First-principles data

| Formula | Symmetry | System | Method | Computed band gap [eV] |
|---|---|---|---|---|
| Cd1 Mg1 P4 Si2 | I-4, No. 82 | - | DFT (r2SCAN) | 1.72 |
| potassium sodium chloride K2NaCl3 | P-3m1, No. 164 | - | hybrid DFT (HSE06) | 6.54 |
| Br2 K2 O1 Rb2 | I4/mmm, No. 139 | - | hybrid DFT (HSE06) | 2.14 |
| Ge1 Sb4 Se7 | P-3m1, No. 164 | - | HSE06 with spin-orbit coupling | 0.00 |
| Al2 Mg1 N4 Si1 | Pc, No. 7 | - | hybrid DFT (HSE06) | 5.42 |
| Sr3B2S6 | C2/c | - | r2SCAN+rVV10 | 2.61 |
| anti-K2NiF4-type Ca4P2O | - | - | r2SCAN+rVV10 | 1.58 |
| Al2 Ca1 N6 Si2 Sr1 | P1, No. 1 | - | hybrid DFT (HSE06) | 4.63 |
| Ba3AlS4Cl | Pnma | - | DFT (r2SCAN) | 3.63 |
| scandium indium sulfide ScInS2 | P63/mmc, No. 194 | - | DD-RSH-CAM with spin-orbit coupling | 0.95 |
| actinium nitride AcN | P63mc, No. 186 | start: HSE06 | GW (G0W0@HSE06) | 1.23 |
| rubidium gold bromide Rb3Au2Br | P4/mmm, No. 123 | - | DFT (r2SCAN) | 1.27 |